Simulation summary

HSE06 gives monoclinic CdSbP [C2] (remark: without LO-TO splitting) a top zone-centre optical mode of 437 cm⁻¹.

MN15 predicts that trigonal ordered In₀.₅Al₀.₅N [P3m1] has a computed energy gap of 3.72 eV. Measurements on In0.5Al0.5N (alloy, wurtzite, P63mc) find an optical gap of 2.56 eV (film, sputtered on sapphire, degenerate n-type 10^20-10^21 cm-3, Burstein-Moss shifted).

optB86b-vdW+SOC predicts that tetragonal Al₄TiAg₃ [P4/mmm] has a computed energy gap of 0.00 eV.

LDA predicts that monoclinic HfNa₂Br₆ [C2/m] has a computed energy gap of 2.78 eV.

r²SCAN gives orthorhombic RhIr₃Co₂Ta₂ [Fmmm] a lowest Γ-point phonon frequency excluding acoustic modes (imaginary reported as negative) of 66.25 cm⁻¹.

PBEsol predicts that orthorhombic MoVP₂ [Pmm2] (1:1 superlattice) has a formation energy per atom of -0.85 eV/atom.

r²SCAN gives cubic Rb₂PoCl₆ [Fm3̄m] a lowest Γ-point phonon frequency excluding acoustic modes (imaginary reported as negative) of -26.42 cm⁻¹, a ⟨ε∞⟩ of 3.043, a static refractive index n(0) averaged over directions of 1.744 and a birefringence Δn (ne − no) of 0.000.

r²SCAN gives rhombohedral CuSrBaGe [R3m] a unit-cell parameter a of 4.391 Å, a lattice parameter c of 25.57 Å, a ρ of 4.214 g/cm^3 and a mean nearest-neighbour distance of 2.900 Å.